DFT results

Task: estimate the r2SCAN+U result for tetragonal ZnMnF4 in I41md.
Answer: average AM spin splitting 0.064 eV